Calculated properties

[r2SCAN+rVV10] Y-doped antipolar orthorhombic Pbca HfO2 with 6.25% Y on the cation sites and 1.56% charge-compensating O vacancies on the O sites, clamped to the polar phase's (001) plane at +3% biaxial strain, in its own lowest orientation, one quasi-random Hf30Y2O63 cell (remark: not checked against measurements): relative energy (polar Pca2_1 film = 0) = -28.8 meV per formula unit
[LDA] polar orthorhombic (Pca21) Hf0.5Zr0.5O2, clamped to the polar phase's (011) plane at -1% biaxial strain, in its own lowest orientation, one quasi-random Hf16Zr16O64 cell (remark: not checked against measurements): relative energy (polar Pca2_1 film = 0) = 0.0 meV per formula unit
[r2SCAN+rVV10] monoclinic P21/c phase of Hf0.5Zr0.5O2 with 1.56% uncompensated vacancies on the O sublattice, clamped to the polar phase's (001) plane at +2% biaxial strain, in its own lowest orientation, one quasi-random Hf16Zr16O63 cell (remark: not checked against measurements): relative energy (polar Pca2_1 film = 0) = -63.2 meV per formula unit
[LDA] polar orthorhombic (Pca21) ZrO2, clamped to the polar phase's (101) plane at +1% biaxial strain, in its own lowest orientation (remark: not checked against measurements): relative energy (polar Pca2_1 film = 0) = 0.0 meV per formula unit
[PBEsol] Sn-doped t-ZrO2 (P42/nmc, 6.25% Sn on cation sites), clamped to the polar phase's (111) plane at +2% biaxial strain, in its own lowest orientation, one quasi-random Zr30Sn2O64 cell (remark: the same calculation in r2SCAN+rVV10 missed its lab check; the tetragonal cell is distorted, and is tetragonal only on average): relative energy (polar Pca2_1 film = 0) = 11.5 meV per formula unit
[LDA] P42/nmc tetragonal Hf0.5Zr0.5O2 containing 6.25% lanthanum and 6.25% tantalum on the metal sites, clamped to the polar phase's (001) plane at -2% biaxial strain, in its own lowest orientation, one quasi-random Hf14Zr14La2Ta2O64 cell (remark: the same calculation in r2SCAN+rVV10 missed its lab check): relative energy (polar Pca2_1 film = 0) = -1.2 meV per formula unit
[r2SCAN] tetragonal (P42/nmc) HfO2 with Y on 6.25% of the cation sites and Nb on 6.25% of the cation sites, clamped to the polar phase's (001) plane at 0% biaxial strain, in its own lowest orientation, one quasi-random Hf28Y2Nb2O64 cell (remark: the same calculation in r2SCAN+rVV10 missed its lab check): relative energy (polar Pca2_1 film = 0) = 52.5 meV per formula unit
[r2SCAN+rVV10] polar orthorhombic ZrO2 (space group 29) with cation-site La at 6.25% and compensating O vacancies on 1.56% of the O sublattice, clamped to the polar phase's (111) plane at 0% biaxial strain, in its own lowest orientation, one quasi-random Zr30La2O63 cell (remark: not checked against measurements): relative energy (polar Pca2_1 film = 0) = 0.0 meV per formula unit
[r2SCAN+rVV10] (Y, Ta) co-doped monoclinic HfO2 (P21/c) with 6.25% Y and 6.25% Ta on the cation sites, clamped to the polar phase's (001) plane at -2% biaxial strain, in its own lowest orientation, one quasi-random Hf28Y2Ta2O64 cell (remark: not checked against measurements): relative energy (polar Pca2_1 film = 0) = -28.2 meV per formula unit
[PBEsol] tetragonal (P42/nmc) ZrO2 with Sc on 12.5% of the cation sites and compensating vacancies on 3.12% of the O sites, clamped to the polar phase's (001) plane at 0% biaxial strain, in its own lowest orientation, one quasi-random Zr28Sc4O62 cell (remark: the same calculation in r2SCAN+rVV10 missed its lab check): relative energy (polar Pca2_1 film = 0) = -5.4 meV per formula unit
[HSE06 on r2SCAN+rVV10 geometries] Sc-doped antipolar orthorhombic Pbca HfO2 with 12.5% Sc on the cation sites and 3.12% charge-compensating O vacancies on the O sites, clamped to the polar phase's (001) plane at +2% biaxial strain, in its own lowest orientation, one quasi-random Hf28Sc4O62 cell (remark: not checked against measurements): relative energy (polar Pca2_1 film = 0) = -12.4 meV per formula unit
[r2SCAN+rVV10] antipolar orthorhombic (Pbca) Hf0.5Zr0.5O2 with Y on 12.5% of the cation sites and compensating vacancies on 3.12% of the O sites, clamped to the polar phase's (111) plane at 0% biaxial strain, in its own lowest orientation, one quasi-random Hf14Zr14Y4O62 cell (remark: not checked against measurements): relative energy (polar Pca2_1 film = 0) = -3.2 meV per formula unit
[PBEsol] polar orthorhombic (Pca21) HfO2 with Be on 3.12% of the cation sites and compensating vacancies on 1.56% of the O sites, clamped to the polar phase's (001) plane at 0% biaxial strain, in its own lowest orientation, one quasi-random Hf31BeO63 cell (remark: not checked against measurements): relative energy (polar Pca2_1 film = 0) = -0.1 meV per formula unit
[HSE06 on r2SCAN+rVV10 geometries] polar orthorhombic (Pca21) Hf0.5Zr0.5O2 with Zn on 3.12% of the cation sites and compensating vacancies on 1.56% of the O sites, clamped to the polar phase's (001) plane at -2% biaxial strain, in its own lowest orientation, one quasi-random Zr16Hf15ZnO63 cell (remark: not checked against measurements): relative energy (polar Pca2_1 film = 0) = -28.3 meV per formula unit
[r2SCAN+rVV10] Ca-doped antipolar orthorhombic Pbca HfO2 with 6.25% Ca on the cation sites and 3.12% charge-compensating O vacancies on the O sites, clamped to the polar phase's (111) plane at -2% biaxial strain, in its own lowest orientation, one quasi-random Hf30Ca2O62 cell (remark: not checked against measurements): relative energy (polar Pca2_1 film = 0) = -27.1 meV per formula unit
[PBEsol] polar orthorhombic HfO2 (space group 29) with cation-site Lu at 6.25% and compensating O vacancies on 1.56% of the O sublattice, clamped to the polar phase's (111) plane at +2% biaxial strain, in its own lowest orientation, one quasi-random Hf30Lu2O63 cell (remark: not checked against measurements): relative energy (polar Pca2_1 film = 0) = 0.0 meV per formula unit